Calculated properties

formula & space group & system & method & volume per atom [Å³ per atom] \\
\hline
W3ReS8 & P-6m2 & at 1.5 GPa & rVV10 & 18.0 \\
ordered Hf$_{0.75}$Zr$_{0.25}$O$_{2}$ & P-4m2 & - & PET-OMat-S (machine-learned potential) & 11.3 \\
La2 Mg1 O4 & I4/mmm & uniaxial [110] strain of +1.6% & DFT (PBE) & 14.0 \\
Ir1 O4 Ru1 & Cmmm & -1.6% biaxial strain parallel to (010) & DFT (PBEsol) & 10.2 \\